Computed values

## Si$_{40}$C$_{44}$H$_{60}$ model of a-SiC:H at 42 at% H, reaction Si-Si + HF → Si-F + H-Si of one molecule with one Si-Si bond, at one 2.4 Å bond picked as typical, with the attacked Si bonded to 1 H, 1 C and 2 Si, and the leaving Si to 3 C and 1 Si at angles of 89°, 111° and 119° to the bond
r2SCAN+rVV10 results
remark: the glass is a bond-switching model
zero-point energy correction to the pre-reaction complex energy (relative to the free gas and the empty glass): 0.05 eV
reaction-energy zero-point correction ΔZPE (free gas and pristine glass as reference): 0.06 eV

## a-SiOₓ (x = 1.5, Si$_{44}$O$_{66}$ model), reaction Si-O + HF → Si-F + H-O of one molecule with one Si-O bond, at one 1.65 Å bond picked for a low product, with the attacked Si bonded to 2 O and 2 Si, and the leaving O to 2 Si at an angle of 153° to the bond
r2SCAN+rVV10 results
remark: the glass is a bond-switching model
zero-point energy correction to the pre-reaction complex energy (relative to the free gas and the empty glass): 0.07 eV
ΔE$_{ZPE}$ at the TS (vs. free gas + empty glass): 0.00 eV
reaction-energy zero-point correction ΔZPE (free gas and pristine glass as reference): 0.10 eV